Calculations on Ni2Pt7 [Fmmm] with PET-OMat-S (machine-learned potential) yield a Hill shear modulus of 68.80 GPa, a modulus of elasticity (Hill average) of 187.4 GPa, a νH of 0.362, a longitudinal sound velocity vl (polycrystalline) of 4.130 km s⁻¹, a polycrystalline shear wave velocity of 1.919 km s⁻¹ and a Debye temperature ΘD from the average sound velocity of 263.0 K.

Calculations on MnPtSe4 [C2/m, monoclinic] with rev-vdW-DF2 yield a Hill shear modulus of 28.30 GPa, a modulus of elasticity (Hill average) of 71.20 GPa, a maximum local spin moment of 2.804 μ_B and a νH of 0.258.

With MACE-MPA-0 (machine-learned potential), we obtain for Ca3Cu3As2Sb [P-62m, hexagonal] a Hill shear modulus of 36.02 GPa, a modulus of elasticity (Hill average) of 90.46 GPa, an elastic modulus C11 of 95.61 GPa, an elastic modulus C12 of 35.04 GPa, an elastic modulus C13 of 44.62 GPa and an elastic modulus C33 of 122.8 GPa.

With PBEsol, we obtain for BaTl2Se2O8 [R-3m, rhombohedral] a Hill shear modulus of 7.89 GPa, a modulus of elasticity (Hill average) of 22.09 GPa, an elastic modulus C11 of 46.69 GPa, an elastic modulus C12 of 39.26 GPa and an elastic modulus C13 of 26.64 GPa.

With PET-MAD-S 1.6 (machine-learned potential), we obtain for B2PSb [I-42d, tetragonal] (with the lattice vectors of B2PAs) a Hill shear modulus of 136.1 GPa, a modulus of elasticity (Hill average) of 342.2 GPa, an elastic modulus C11 of 366.1 GPa, an elastic modulus C12 of 168.7 GPa, an elastic modulus C13 of 171.0 GPa and an elastic modulus C33 of 358.3 GPa.

With MACE-MPA-0 (machine-learned potential), we obtain for Ti3CoNi2Si3 [P3m1, trigonal] a Hill shear modulus of 35.48 GPa, a modulus of elasticity (Hill average) of 97.60 GPa, an elastic modulus C11 of 174.1 GPa, an elastic modulus C12 of 97.06 GPa, an elastic modulus C13 of 113.8 GPa and an elastic modulus C33 of 178.9 GPa.

With SevenNet-l3i5 (machine-learned potential), we obtain for Ca2Co2Cu [Immm, orthorhombic] (remark: doubtful: it relaxed to a cell whose proportions differ from the given one's by over 8%) a Hill shear modulus of 27.67 GPa, a modulus of elasticity (Hill average) of 71.75 GPa, a νH of 0.296, a longitudinal sound velocity vl (polycrystalline) of 4.568 km s⁻¹, a polycrystalline shear wave velocity of 2.457 km s⁻¹ and a Debye temperature ΘD from the average sound velocity of 306.4 K.

With r2SCAN, we obtain for Mg4ZnSeTe4 [Cm, monoclinic] a Hill shear modulus of 15.96 GPa, a modulus of elasticity (Hill average) of 42.45 GPa, a νH of 0.330, a longitudinal sound velocity vl (polycrystalline) of 3.959 km s⁻¹ and a polycrystalline shear wave velocity of 1.995 km s⁻¹.